DFT results

## Li5AgCu4 in Cmmm
r2SCAN results
remark: doubtful: the cell and its end members may not have kept one structure
energy of mixing from Ag3Cu2 and Li3Cu2 in the I4/mmm structure: -55.87 meV/atom